| Compound | Space group | Case | Theory | Remark | Result |
|---|---|---|---|---|---|
| RuRh2Co | R-3m, no. 166 | - | r²SCAN | - | magnetic moment 0.58 μB/atom |
| RaHfS3 | Amm2 | neutral O interstitial, 30-atom cell, from the pure elements | PBEsol | - | formation energy -1.26 eV |
| SrNi2Si | Pmmn, no. 59 | (100) surface plane, 7.9 Å thick film | r²SCAN+rVV10 | - | surface energy 1.55 J/m2 |
| ordered InP0.25As0.5Sb0.25 | P-4m2, no. 115 | phosphorus-site carbon, 1 in every 4 substituted | PBEsol | - | substitution energy 3.15 eV |
| AuTlBr4 | C2/m, no. 12 | two-dimensional crystal, 3 layers thick | rVV10 | - | ionization potential 6.78 eV |
| WCo3Ni4 | I4/mmm, no. 139 | cobalt-site palladium (next to 4 Co and 8 Ni), 1 in every 12 substituted | PBEsol | - | substitution energy 0.06 eV |
| VMn2Al5 | I4/mmm, no. 139 | manganese-site iron, 1 in every 8 substituted | PBEsol | - | lattice constant a 3.805 Å; lattice constant c 14.98 Å; mean distance from the doped site to its 12 nearest neighbours 2.593 Å; change in volume per atom -0.323 % |
| RhCo2Ni | P3m1, no. 156 | (11-20) surface plane, 7.7 Å thick film | r²SCAN | - | magnetic moment 1.32 μB/atom |
| AgAl | Pm-3m, no. 221 | - | HSE03 | - | calculated band gap 0.00 eV |
| ordered InBiS0.5Se0.5Te2 | Cm, no. 8 | - | r²SCAN+D3(BJ) | - | density 6.805 g/cm³; mean distance to the nearest neighbour 2.817 Å; lattice constant a 20.12 Å; lattice constant b 4.200 Å; lattice constant c 7.374 Å; β of the conventional cell 96.20 ° |
| Fe5Co3B8 | Cm, no. 8 | cobalt-site palladium (site 1 of 2), 1 in every 6 substituted | r²SCAN | doubtful | lattice constant a 10.94 Å; lattice constant b 5.908 Å; lattice constant c 4.015 Å; mean distance from the doped site to its 7 nearest neighbours 2.249 Å; change in volume per atom 3.103 % |
| In3Al2Sb5 | R3m | (11-20) surface, 4.5 Å film | WC | doubtful: it includes the strain energy of another functional's geometry | surface energy 0.44 J/m2 |